DFT results

crystal & symmetry & case & method & remark & typical Sn–Sn nearest-neighbor distance [Å] & typical interatomic distance from tin to the closest aluminum atom [Å] & typical Al–Al nearest-neighbor distance [Å] \\
\hline
Al & #225 & randomly distributed substitutional Sn on Al sites, 25.0 per 100 lattice sites & PBEsol & the lattice partly rebuilt itself on relaxing; a cell changed shape, which a film might not allow & 3.10 & 2.88 & 2.75 \\